First-principles data

| Compound | Space group | Method | Remark | Calculated band gap E_g [eV] |
|---|---|---|---|---|
| Li5RhN4 | No. 83 | DFT (r2SCAN) | - | 0.00 |
| K2Se5 | P212121 | G0W0 with spin-orbit coupling | - | 1.84 |
| RbPrCdS3 | No. 186 | hybrid DFT (HSE06) | 4f levels left out | 3.01 |
| Mg2AlSbN4 | No. 82 | hybrid DFT (HSE06) | - | 3.31 |
| LuMgAuS3 | R3m | HSEsol | - | 3.25 |
| gadolinium hafnate | No. 227 | DFT (r2SCAN) | - | 3.97 |
| MoNF | P63mc | r²SCAN+D4 | without spin-orbit coupling | 0.00 |
| BaCaTaN3 | No. 9 | r²SCANh | - | 3.36 |